Calculated properties

1. CaHfAs2 (space group R-3m), W substituting for Hf, under -0.5% of biaxial strain in the (0001) plane ({111} on the underlying cubic axes), 1 in 7: DFT-PBE (remark: doubtful: it includes the strain energy of another functional's geometry) substitution energy 3.56 eV